DFT results

In2Ba2O5 (P4/mmm), Cd dopant on an In site, site fraction 1/8 | DFT-r2SCAN | lattice parameter a 4.213 Å | cell parameter along the c axis 8.374 Å | average bond length at the dopant site (5 nearest neighbors) 2.178 Å | change in cell volume per atom 0.349 %
SnTi2Ca2O8 (C2/m) | DFT-HSE06 | calculated smallest direct gap 4.791 eV
ThS2 (Fm-3m), neutral Th self-interstitial, simulation box of 48 atoms | DFT-r2SCAN | maximum change in position of a host atom 0.144 Å
Ti3CoZn2 (P4/mmm), (110) surface, 8.5 Å film | DFT-r2SCAN | WF 4.3 eV